DFT results

According to r2SCAN, Os migration by the interstitial mechanism in TiSi2 in Fddd (axes a < b < c) has a QTAIM charge of Os in the ground-state configuration of -2.76 e, a magnetic moment of Os in the lowest-energy state of 0 μ_B, a relaxation volume Ω_rel of the lowest-energy state of 27.4 Å^3, a shortest Os–Si interatomic distance in the most stable configuration of 2.23 Å and a shortest Os–Ti interatomic distance in the most stable configuration of 2.58 Å.

At the r2SCAN level, vacancy-mediated osmium diffusion in hexagonal AlTi2N in P6_3/mmc, hexagonal (on Al's site, paired with a vacancy of Al) shows a net Bader charge of the Os atom in the transition state of -2.69 e, a magnetic moment of Os at the transition state of 0 μ_B, a relaxation volume at the saddle point of -3.0 Å^3, a shortest Os-Ti interatomic distance at the saddle point of 2.51 Å and a shortest Os-Al interatomic distance at the saddle point of 2.51 Å.

At the r2SCAN level, Os migration by the vacancy mechanism in ZrN in Fm-3m (on N's site, paired with a vacancy of N) shows a QTAIM charge of Os in the ground-state configuration of -2.13 e, a magnetic moment of Os in the lowest-energy state of 0 μ_B, a relaxation volume Ω_rel of the lowest-energy state of 18.1 Å^3 and a shortest Os–Zr interatomic distance in the most stable configuration of 2.44 Å.